orthorhombic Ca2Ni(010) [Pnma], 9.9-Å-thick slab | GGA-PBEsol | density of states within about 0.2 eV of the Fermi energy: 0.844 states/eV per atom
monoclinic TaSnS4 [P2_1/m], nanosheet, 2-layer | r2SCAN+D3(BJ) | density of states within about 0.2 eV of the Fermi energy: 0.222 states/eV per atom
tetragonal Hf2PdCu(110) [P4/mmm], 6.9-Å-thick slab | GGA-PBEsol | density of states within about 0.2 eV of the Fermi energy: 1.335 states/eV per atom
tetragonal Ta2Rh2In(001) [I4/mmm], 8.4-Å-thick slab | HSE | density of states within about 0.2 eV of the Fermi energy: 0.821 states/eV per atom
orthorhombic NiCu5Al6(010) [Cmmm], 6.2-Å-thick slab | r²SCAN | density of states within about 0.2 eV of the Fermi energy: 0.284 states/eV per atom
tetragonal Mg3Si2(100) [P4_32_12], 10.4-Å-thick slab | r²SCAN | density of states within about 0.2 eV of the Fermi energy: 0.218 states/eV per atom
Pt4Ni4Ga, thin (100)-oriented layer, thickness t ≈ 8 Å (ordered-cell indices), Au substitution at the outermost Ni sites | HSE | density of states within about 0.2 eV of the Fermi energy: 0.442 states/eV per atom
rock-salt CeO(001), 9.8-Å-thick slab | GAM | density of states within about 0.2 eV of the Fermi energy: 5.325 states/eV per atom